HSE06 gives a calcium atom occupying a gallium lattice site in InGaZnO4 [R3m, no. 160] (1 in 7) (remark: doubtful: the run may have ended in a false, metastable or unconverged electronic or spin state) a calculated largest gap near E_F of 3.136 eV, a calculated HOMO-LUMO gap of 0.000 eV, a net spin magnetic moment per cell of 0.000 Bohr magnetons and a largest local magnetic moment (spin contribution) of 0.001 Bohr magnetons. Experimentally, undoped InGaZnO4 (R-3m) has a band gap of 3.5 eV (single crystal).